DFT results

compound & space group & case & functional & quadrupole coupling eQVzz/h of ⁶⁹Ga [MHz] & net spin on the atom (in its Voronoi cell) [electrons] \\
\hline
wurtzite GaN & P63mc & interstitial W, charge +3, spin 1/2, about Cs symmetry, nucleus: Ga with 4 N at 1.86 to 2.12 Å and 1 Ga at 2.48 Å, 3.29 Å from the atom with the most spin, mean of 2 alike & r2SCAN on HSE06 geometries & -39.6 & 0.008 \\